Simulation summary

formula & symmetry & case & theory & remark & highest Γ-point phonon frequency [cm⁻¹] \\
\hline
dinickel boride & I4/mcm & at 8 GPa & HSE06 & without LO-TO splitting & 489 \\
BaAuGe3 & I4mm & - & PBEsol & without LO-TO splitting & 202 \\
half-Heusler ZrPtSn & - & - & PET-OMAD-S (machine-learned potential) & without LO-TO splitting & 188 \\
PtAl$_4$Si & P4/mmm & - & PET-OMat-S (machine-learned potential) & without LO-TO splitting & 314 \\
WNbC2 & R3m & - & HSE06 & without LO-TO splitting & 740 \\
BaV$_2$PdO$_8$ & P-3 & +2% biaxial strain in the (11-20) plane & PBEsol & without LO-TO splitting & 925 \\
Sc3GaN4 & Cmmm & -1.5% biaxial strain in the (010) plane, other dimensions held & PBEsol & without LO-TO splitting & 693 \\
CuCdGaTe$_3$ & Cm & - & GAM & without LO-TO splitting & 190 \\
Al$_2$In$_2$N$_2$PAs & Pmm2 & +2% biaxial strain in the (100) plane & r2SCAN & without LO-TO splitting & 521 \\
CaZrHf$_2$O$_7$ & C2 & -1% biaxial strain in the (001) plane & PET-MAD-S 1.6 (machine-learned potential) & without LO-TO splitting & 856 \\
lutetium orthotantalate & P2/c & - & PET-MAD-S 1.6 (machine-learned potential) & without LO-TO splitting & 793 \\
Ca$_2$SnTe$_3$ & P-3m1 & - & PBEsol & without LO-TO splitting & 215 \\
Ga$_4$BSb$_5$ & R3m & on the lattice of Al4BSb5 & SevenNet-0 (machine-learned potential) & without LO-TO splitting & 450 \\
Nb2Ti2GeSi & P4mm & - & PBEsol & without LO-TO splitting & 403 \\
HfZrTa$_2$Si$_2$ & I4mm & - & HSE06 & without LO-TO splitting & 364 \\
ordered ZrIn$_{0.5}$Al$_{0.5}$ & P4/mmm & -1% biaxial strain in the (100) plane & PBEsol & without LO-TO splitting & 315 \\
Sc$_2$Tl$_2$SSe$_3$ & P3m1 & - & r2SCAN & without LO-TO splitting & 316 \\
Zr$_5$Zn & P-62m & +0.75% shear strain between [1-100] and [11-20] & HSE06 & without LO-TO splitting & 206 \\
Na4BaP2 & R-3m & - & PET-MAD-S 1.6 (machine-learned potential) & without LO-TO splitting & 254 \\
tin dichloride & C2/m & - & vdW-DF-cx & without LO-TO splitting & 232 \\
Hf$_3$Ru$_2$Cu & P4/mmm & - & PBEsol & without LO-TO splitting & 204 \\
CaSWO$_6$ & P3 & - & PBEsol & without LO-TO splitting & 978 \\
Ta$_4$CoSi & I422 & - & PET-OMat-S (machine-learned potential) & without LO-TO splitting & 406 \\
KNa$_2$Au$_3$SbAs & R3m & - & PBEsol & without LO-TO splitting & 224 \\
VTaCSe$_2$ & P3m1 & - & r2SCAN+D3(BJ) & without LO-TO splitting & 589 \\
SnGe3S8 & C2/m & - & rVV10 & without LO-TO splitting & 366 \\
CaAg2SiS3Se & P1 & - & r2SCAN & without LO-TO splitting & 511 \\
CdAlSiN$_3$ & P2$_1$ & +3% biaxial strain in the (100) plane & HSE06 & without LO-TO splitting & 879 \\
In$_4$B$_3$Sb$_3$As$_4$ & R3m & - & PBEsol & without LO-TO splitting & 613 \\
KAu$_2$PSe$_4$ & I222 & at 3 GPa & SevenNet-l3i5 (machine-learned potential) & doubtful: it relaxed to a cell whose proportions differ from the given one's by over 8%; without LO-TO splitting & 340 \\
Bi$_2$S$_2$Te & C2/m & -0.75% uniaxial strain along [100] & HSE06+D3(BJ) & without LO-TO splitting & 259 \\
SrOBr & C2/m & on the lattice of CaOBr & MACE-MPA-0+D3(BJ) (machine-learned potential) & without LO-TO splitting & 977 \\